First-principles data

lithium iridium germanide LiIrGe in P4/nmm, tetragonal; r2SCAN meta-GGA; unscreened Drude ħω_p: 3.24 eV; unscreened plasma energy (minimum over polarisation directions): 1.81 eV; energy of the lowest-lying plasmon: 17.62 eV; solar absorptivity of the opaque material: 55 %; VLT (10 nm film): 20 %; width of the hyperbolic frequency range: 0.08 eV